{"compound": "CsNaOsO4", "space_group": "I-4", "method": "DFT-PBEsol", "lowest optical phonon at the zone centre (negative if imaginary) [cm⁻¹]": 69.56}
{"compound": "ScCsS2", "space_group": "P6_3/mmc, no. 194", "system": "-3% uniaxial deformation along [1-100]", "method": "HISS", "lowest optical phonon at the zone centre (negative if imaginary) [cm⁻¹]": 49.02}
{"compound": "S", "space_group": "Cmme, no. 67", "method": "DFT (LDA)", "remark": "doubtful: it relaxed to a cell whose proportions differ from the given one's by over 8%", "lowest optical phonon at the zone centre (negative if imaginary) [cm⁻¹]": 77.31}
{"compound": "Ga3AuCa2", "space_group": "Cm, no. 8", "system": "-0.8% uniaxial deformation along [001]", "method": "DFT-r2SCAN", "lowest optical phonon at the zone centre (negative if imaginary) [cm⁻¹]": 66.62}
{"compound": "Sn2SrTe3", "space_group": "P-3m1, no. 164", "method": "DFT-r2SCAN", "lowest optical phonon at the zone centre (negative if imaginary) [cm⁻¹]": 23.91}
{"compound": "Nb2BaO6", "space_group": "C2/m, no. 12", "system": "-1.6% uniaxial deformation along [001]", "method": "HISS+SOC", "lowest optical phonon at the zone centre (negative if imaginary) [cm⁻¹]": 87.07}
{"compound": "Ir3Rb2CsS6", "space_group": "Cm, no. 8", "system": "-2% (001) biaxial strain", "method": "DFT-HSE06", "lowest optical phonon at the zone centre (negative if imaginary) [cm⁻¹]": 67.00}
{"compound": "Si2SeS2", "space_group": "Cc, no. 9", "system": "using the Ge2SeS2 cell parameters", "method": "DFT-PBEsol", "lowest optical phonon at the zone centre (negative if imaginary) [cm⁻¹]": 31.40, "mean electronic relative permittivity": 5.458, "long-wavelength refractive index (mean over directions)": 2.336}
{"compound": "ZnIn3", "space_group": "Pm-3m, no. 221", "method": "DFT (LDA)", "lowest optical phonon at the zone centre (negative if imaginary) [cm⁻¹]": 47.98}
{"compound": "Zr2SiAsTe2", "space_group": "P-4m2, no. 115", "system": "using the Zr2GeAsTe2 cell parameters", "method": "rVV10", "lowest optical phonon at the zone centre (negative if imaginary) [cm⁻¹]": 85.09}
{"compound": "Al2K2Se3Te", "space_group": "C2, no. 5", "method": "DFT-r2SCAN", "lowest optical phonon at the zone centre (negative if imaginary) [cm⁻¹]": 42.95, "mean electronic relative permittivity": 4.439, "long-wavelength refractive index (mean over directions)": 2.107}
{"compound": "Be5Pt", "space_group": "F-43m", "system": "+1.12% shear strain between [001] and [110]", "method": "DFT-PBEsol", "lowest optical phonon at the zone centre (negative if imaginary) [cm⁻¹]": 276.7}